First-principles data

According to PBE, Y2AgCuCl8 [P-4] (remark: doubtful) has an average electron effective mass of 0.78 m₀.

According to vdW-DF-C09, triclinic SnZrHf2O8 [No. 1] has an average electron effective mass of 1.38 m₀.

At the WC level, rhombohedral MgGeN2 [No. 166] shows an average electron effective mass of 0.38 m₀.

According to LDA, rhombohedral Al2MgS2Se2 [No. 166] (-2.4% biaxial strain in the (0001) plane) has an average electron effective mass of 0.42 m₀.

At the LAK level, Sn2HfZrO6 [P4/mmm] (remark: doubtful) shows an average electron effective mass of 0.28 m₀.

At the PBE+D3(BJ) level, monoclinic InSbS3 [No. 12] shows an average electron effective mass of 0.36 m₀.

At the LDA level, trigonal ZnMgTe2 [No. 156] (-2.4% biaxial strain in the (0001) plane) shows an average electron effective mass of 0.12 m₀.

According to PBEsol, rhombohedral BiVLi2O6 [No. 146] (on the lattice of Li2NbBiO6) (remark: doubtful) has an average electron effective mass of 0.69 m₀.

At the optB88-vdW level, monoclinic GaCuSiO4 [No. 9] (+3% biaxial strain in the (001) plane, other dimensions held) shows an average electron effective mass of 1.54 m₀.

According to PBE+rVV10L+U, orthorhombic MoWO6 [No. 25] (-0.75% uniaxial strain along [001]) (remark: doubtful) has an average electron effective mass of 0.25 m₀.

According to PBEsol, monoclinic SnSi7C8 [No. 8] (+1% biaxial strain in the (001) plane) has an average electron effective mass of 0.29 m₀.

At the r2SCAN+D3(BJ)-ATM level, orthorhombic SnTi2Ba3O9 [No. 65] (+2.4% uniaxial strain along [100], other dimensions held) shows an average electron effective mass of 2.15 m₀.